Within r²SCAN, V_O near the orthorhombic Hf0.5Zr0.5O2(100)/amorphous SiO2 interface (at a depth of 3.3 Å in amorphous SiO2 from interface 2, 2-fold coordinated by Si) (remark: one site in one model; shallow levels aren't counted) is found to have a favoured charge state with the Fermi level at the valence band edge of orthorhombic Hf0.5Zr0.5O2 of 2 e and a stable charge q for EF at the CBM of orthorhombic Hf0.5Zr0.5O2 of 0.00 e. Within r²SCAN, near-interface H interstitial in the o-Hf0.5Zr0.5O2(100)/a-Al2O3 stack (within amorphous Al2O3, 2.5 Å off interface 2, attached to 1 O in charge state q = +1, to 2 Al in charge state q = -1) (remark: one site in one model; shallow levels aren't counted) is found to have a favoured charge state with the Fermi level at the valence band edge of orthorhombic Hf0.5Zr0.5O2 of 1 e and a stable charge q for EF at the CBM of orthorhombic Hf0.5Zr0.5O2 of -1 e.